* homogeneous gas-phase silylation step CrO2Cl2 + Si2Cl6 → CrO2(SiCl3)Cl + SiCl4: ωB97X-D3(BJ) (remark: a species has a lower, rearranged form) interatomic distance R(Cr-Si) of the newly created bond in the first product 2.37 Å, Mayer bond index for the Cr-Si bond formed in the first product 0.80, q_Hirshfeld(Cr) in product 1 0.58 e